{"formula": "tetragonal (P42/nmc) ZrO2 with Pr on 12.5% of the cation sites and compensating vacancies on 3.12% of the O sites", "case": "stress-free, one quasi-random Zr28Pr4O62 cell", "xc": "HSE06 on r2SCAN+rVV10 geometries", "remark": "not checked against measurements; the polar phase is strongly distorted; 4f levels left out", "highest occupied energy level vs. that of the polar Pca2_1 polymorph, aligned on the anions [eV]": -0.11, "conduction-band offset relative to the polar Pca21 phase (anion-aligned) [eV]": 0.17}
{"formula": "non-polar orthorhombic Hf0.5Zr0.5O2 (space group Pbcn) co-doped with 12.5 cat.% Al and 6.25 cat.% Mo", "case": "unstressed, disorder represented by a single Hf13Zr13Al4Mo2O64 quasirandom cell", "xc": "HSE06 on r2SCAN+rVV10 geometries", "remark": "not checked against measurements", "highest occupied energy level vs. that of the polar Pca2_1 polymorph, aligned on the anions [eV]": -0.10, "conduction-band offset relative to the polar Pca21 phase (anion-aligned) [eV]": 0.01}
{"formula": "aluminum and gadolinium co-doped monoclinic HfO2 (P21/c) on 6.25% and 6.25% of cation sites respectively, with 3.12% of O sites vacant for charge compensation", "case": "unstressed, disorder represented by a single Hf28Al2Gd2O62 quasirandom cell", "xc": "HSE06 on r2SCAN+rVV10 geometries", "remark": "not checked against measurements; the polar phase is strongly distorted; 4f levels left out", "highest occupied energy level vs. that of the polar Pca2_1 polymorph, aligned on the anions [eV]": -0.01, "conduction-band offset relative to the polar Pca21 phase (anion-aligned) [eV]": -0.41}
{"formula": "tetragonal (P42/nmc) phase of Hf0.25Zr0.75O2 doped with La on 12.5% of cation sites, with 3.12% of the O sites vacant for charge compensation", "case": "unstressed, disorder represented by a single Zr21Hf7La4O62 quasirandom cell", "xc": "HSE06 on r2SCAN+rVV10 geometries", "remark": "not checked against measurements; the polar phase is strongly distorted; the tetragonal cell is distorted, and is tetragonal only on average", "highest occupied energy level vs. that of the polar Pca2_1 polymorph, aligned on the anions [eV]": -0.12, "conduction-band offset relative to the polar Pca21 phase (anion-aligned) [eV]": 0.16}
{"formula": "tetragonal (P42/nmc) ZrO2 with N on 1.56% and H on 1.56% of the anion sites", "case": "variable-cell relaxation to zero stress, Zr32O62NH supercell", "xc": "HSE06 on r2SCAN+rVV10 geometries", "remark": "not checked against measurements", "highest occupied energy level vs. that of the polar Pca2_1 polymorph, aligned on the anions [eV]": -0.02, "conduction-band offset relative to the polar Pca21 phase (anion-aligned) [eV]": 0.09}
{"formula": "tetragonal (P42/nmc) ZrO2 with N on 1.56% of the anion sites and F on 1.56% of the anion sites", "case": "stress-free, Zr32O62NF cell", "xc": "HSE06 on r2SCAN+rVV10 geometries", "remark": "not checked against measurements", "highest occupied energy level vs. that of the polar Pca2_1 polymorph, aligned on the anions [eV]": 0.01, "conduction-band offset relative to the polar Pca21 phase (anion-aligned) [eV]": -0.01}
{"formula": "antipolar orthorhombic (Pbca) HfO2 co-doped with 3.12 cat.% Sc and 3.12 cat.% P", "case": "unstressed, disorder represented by a single Hf30ScPO64 quasirandom cell", "xc": "HSE06 on r2SCAN+rVV10 geometries", "remark": "not checked against measurements", "highest occupied energy level vs. that of the polar Pca2_1 polymorph, aligned on the anions [eV]": -0.01, "conduction-band offset relative to the polar Pca21 phase (anion-aligned) [eV]": -0.16}
{"formula": "m-phase ZrO2 (P21/c) containing yttrium at 9.38% and vanadium at 9.38% of all cations", "case": "unstressed, disorder represented by a single Zr26Y3V3O64 quasirandom cell", "xc": "HSE06 on r2SCAN+rVV10 geometries", "remark": "not checked against measurements; the polar phase is strongly distorted", "highest occupied energy level vs. that of the polar Pca2_1 polymorph, aligned on the anions [eV]": 0.05, "conduction-band offset relative to the polar Pca21 phase (anion-aligned) [eV]": 0.01}